First-principles data

Q: What does rev-vdW-DF2 give for the band of the symmetric Si-H stretch of SiH2 bonded to Ge and Si (one mode per cell) at the reacting site before the step SiH2* → SiH* + H* (bridging neighbouring atoms of two dimers in one row (Si and Ge)) on otherwise pristine 2×1-reconstructed silicon (001) surface (slab model with a cell area of 2.4 nm²)?
A: The mean length of the stretching bonds is 1.504 Å.

Q: What does rev-vdW-DF2 give for the band of the symmetric N-H stretch of weakly hydrogen-bonded NH2 bonded to Si (one mode per cell) at the reacting site after the step N-H* + SiMe2(NMe2)2 → N-SiMe2(NMe2)* + HNMe2 on β-Si3N4(0001) (NH2: 6.0 nm⁻², NH: 6.0 nm⁻²) (slab model with a cell area of 1.5 nm²) (remark: the product may have lower forms)?
A: The mean length of the stretching bonds is 1.023 Å.

Q: What does r2SCAN+rVV10 give for the band of the symmetric Si-C stretch of CH3 bonded to Si (mixed with the motion of the slab's own bonds; one mode per cell) at the reacting site before the step O-H* + O-SiMe2(NMe2)* → (O)2SiMe2* + HNMe2 (earlier: SiMe2(NMe2)2 binds at O-H and loses NMe2 as HNMe2) on amorphous SiO2 with 4.1 OH per nm² (1.5 nm² cell) (remark: one small patch, and a learned potential made the glass)?
A: The mean length of the stretching bonds is 1.852 Å and the Cartesian force constant between the bond's two atoms (along the bond) is 15.7 eV/Å².

Q: What does GGA-PBEsol give for the band of the O-H stretch of OH bonded to Hf (3 modes per cell) at the reacting site before the step O-H* + HfI4 → O-HfI3* + HI on hydroxylated monoclinic HfO2(-111) slab carrying 2.3 bridging and 2.3 terminal OH groups per square nanometer (slab model with a cell area of 1.3 nm²)?
A: The mean length of the stretching bonds is 0.972 Å.

Q: What does rev-vdW-DF2 give for the band of the symmetric Si-C stretch of CH3 bonded to Si (one mode per cell) at the reacting site after the step Ge-H* + SiMe3(NMe2) → Ge-SiMe3* + HNMe2 on H-terminated Ge(100)-(2×1) (one H per dimer atom) (slab model with a cell area of 1.3 nm²) (remark: the product may have lower forms)?
A: The mean length of the stretching bonds is 1.882 Å.

Task: estimate the GGA-PBEsol result for the band of the symmetric C-H stretch of CH3 bonded to O (3 modes per cell) at the reacting site after the step O-H* + Hf(OMe)4 → O-Hf(OMe)3* + MeOH on hydroxylated α-Al2O3(0001) (15.3 bridging OH/nm²) (slab model with a cell area of 1.4 nm²) (remark: the product may have lower forms).
Answer: mean length of the stretching bonds 1.110 Å